We ran r²SCAN on cubic double perovskite Ba<sub>2</sub>HoOsO<sub>6</sub> and found that its average volume per atom is 14.6 Å³ per atom.

We ran r²SCAN on Y2Ag3Au in P4mm and found that its average volume per atom is 21.1 Å³ per atom.